Calculated properties

When ordered Ba₀.₅Sr₀.₅HfO₃ (space group P4/mmm, no. 123) (+3% biaxial strain parallel to (001)) is calculated with r2SCAN, the calculated band gap E_g is 4.0 eV. When Ga₅AlN₆ (space group P31m, no. 157) is calculated with PBE, the calculated band gap E_g is 2.1 eV. When LiH₂N (space group Fddd, no. 70) is calculated with LDA, the calculated band gap E_g is 3.3 eV. We ran PBEsol on ordered AgCl₀.₅I₀.₅ (space group P3m1, no. 156) and found that its calculated band gap E_g is 0.8 eV. We ran PBEsol+D3 on a 2D form of BiCl₃ (in-plane ε_xx = ε_yy = -1.2%) and found that its calculated band gap E_g is 3.4 eV. We ran vdW-DF-C09 on Mn₂Pt₃Ni₃ (space group P4mm, no. 99) (+3% [100] uniaxial strain) and found that its calculated band gap E_g is 0.0 eV. We ran HSE06 on TiGe3O8 (space group Pmmm) and found that its calculated band gap E_g is 2.8 eV. We ran HSE06@PBE on Sb2STe2 (space group R3m) (+0.75% biaxial strain in the (0001) plane) and found that its calculated band gap E_g is 0.6 eV.